DFT-r2SCAN run on Sb at the Mo(110)/TiN(001) coincidence interface, most stable site, one solute atom per 0.84 nm², matched at 12:10 surface cells, rotated by 26.2°, TiN strained by -1.9% and -4.1% (remark: an idealized interface, with no sites tried inside the TiN) finished: nearest Mo neighbour distance from the Sb solute = 2.72 Å, Bader charge of the Sb solute = -0.44 e, atomic volume of the Sb solute (Voronoi) = 18.0 Å³